| compound | symmetry | case | method | remark | substitution energy [eV] |
|---|---|---|---|---|---|
| α-AlC2Ti3 | - | substitutional As impurity at the Al site (As(Al)), site fraction 1/8 | DFT-r2SCAN | - | -0.85 |
| AsP3 | - | substitutional Te impurity at the As site (Te(As)) in a sheet, site fraction 1/12 | r2SCAN+rVV10 | - | 1.28 |
| TaMoN | P4/nmm | Zr substituting for Ta, 1 in 8 | DFT-HSE06 | - | -1.26 |
| GdV6Sn6 | P6/mmm | Pb substituting for Sn (6-fold site), 1 in 18 | DFT-PBEsol | - | 0.92 |
| AgCuSb | #129 | substitutional Pb impurity at the Sb site (Pb(Sb)), site fraction 1/8 | mBEEF | doubtful: it includes the strain energy of another functional's geometry | 0.32 |
| TiSi4TaC6 | P3m1 | Ga substituting for Si (site 1 of 4), 1 in 16 | DFT-PBEsol | - | 1.35 |
| Mn4MoTi | #216 | substitutional Cu impurity at the Mn site (Cu(Mn)), site fraction 1/16 | DFT-PBEsol | - | 0.65 |
| monoclinic O4WZn | - | substitutional As impurity at the Zn site (As(Zn)), site fraction 1/4 | DFT-r2SCAN | - | 3.30 |
| Sc2CrC2 | C2/m | Co substituting for Cr, 1 in 6 | DFT-HSE06 | doubtful: it includes the strain energy of another functional's geometry | -0.28 |
| B-Nb2O5 | - | substitutional Ga impurity at the Nb site (Ga(Nb)), site fraction 1/8 | r2SCAN+rVV10 | doubtful: it includes the strain energy of another functional's geometry | 7.57 |
| Al5MgPt | #123 | substitutional Zn impurity at the Al site (Zn(Al)) (11-fold site), site fraction 1/20 | DFT-r2SCAN | doubtful | 0.19 |
| Pd2Y3 | #148 | substitutional Sc impurity at the Y site (Sc(Y)) (10-fold site), site fraction 1/18 | optB88-vdW | doubtful: it includes the strain energy of another functional's geometry | 0.07 |
| As8B2Ga3In3 | #6 | substitutional Mg impurity at the In site (Mg(In)) (site 1 of 3), site fraction 1/6 | r2SCAN+D3(BJ)-ATM | doubtful | -0.27 |
| Pb5Sn3S4Se4 | Pmm2 | Ga substituting for Sn (site 3 of 3), 1 in 6 | TM | doubtful: it includes the strain energy of another functional's geometry | 0.60 |
| Ag3NO3Se | #161 | substitutional Sn impurity at the Se site (Sn(Se)), site fraction 1/4 | DFT-r2SCAN | - | -0.09 |
| TaRuP | Pnma | Cr substituting for Ru, 1 in 8 | DFT-PBEsol | - | 0.46 |
| AgCaS3Y | #12 | substitutional Bi impurity at the S site (Bi(S)) (next to 4 Ag and 2 Y), site fraction 1/18 | DFT-r2SCAN | - | 2.94 |
| PtSb2Zr6 | #157 | substitutional Ga impurity at the Sb site (Ga(Sb)), site fraction 1/12 | PET-OMat-S (machine-learned potential) | - | 0.64 |
| InLa3NiS7 | #173 | substitutional Cl impurity at the S site (Cl(S)) (site 1 of 3), site fraction 1/14 | DFT-HSE06 | not the ground state; doubtful: it includes the strain energy of another functional's geometry | 0.37 |
| MgAg2Zn | Fm-3m | Li substituting for Mg, 1 in 8 | SOGGA | doubtful: it includes the strain energy of another functional's geometry | 0.00 |
| AuBiO6Sr2 | #12 | substitutional Pb impurity at the Sr site (Pb(Sr)), site fraction 1/10 | DFT-PBEsol | - | 4.04 |
| Ba3Ir4Ge4 | I-42m | Co substituting for Ir, 1 in 12 | DFT-PBEsol | - | 0.60 |
| AgInMg2Se4 | #8 | substitutional Cu impurity at the Ag site (Cu(Ag)), site fraction 1/4 | PET-MAD-S 1.6+D3(BJ) (machine-learned potential) | - | -0.10 |
| Ti5Te4 | I4/m | Hf substituting for Ti (7-fold site), 1 in 15 | DFT-HSE06 | doubtful: it includes the strain energy of another functional's geometry | 0.14 |
| Cs2F4Pd | #123 | substitutional Sr impurity at the Cs site (Sr(Cs)), site fraction 1/8 | DFT-PBEsol | - | -2.05 |
| wurtzite InN | #186 | substitutional Li impurity at the In site (Li(In)), site fraction 1/18 | DFT-PBEsol | doubtful | 2.68 |
| BW2 | #140 | substitutional Ga impurity at the B site (Ga(B)), site fraction 1/8 | PET-OMAD-S (machine-learned potential) | - | 2.25 |
| Al6C3N2 | #166 | substitutional In impurity at the Al site (In(Al)) (next to 1 C and 3 N), site fraction 1/18 | DFT-PBEsol | - | 2.25 |
| Cd2HgTe3 | #9 | substitutional Al impurity at the Hg site (Al(Hg)), site fraction 1/6 | rev-vdW-DF2 | doubtful: it includes the strain energy of another functional's geometry | -0.36 |
| Cu6PdPt | #123 | substitutional Zn impurity at the Pd site (Zn(Pd)), site fraction 1/4 | DFT-HSE06 | - | 0.06 |
| Cd3Mg3SSe5 | #8 | substitutional Li impurity at the Mg site (Li(Mg)) (site 2 of 3), site fraction 1/9 | DFT-HSE06 | doubtful: it includes the strain energy of another functional's geometry | 2.18 |
| MoAl4 | Cm | Bi substituting for Mo (11-fold site), 1 in 6 | DFT-PBEsol | - | 3.54 |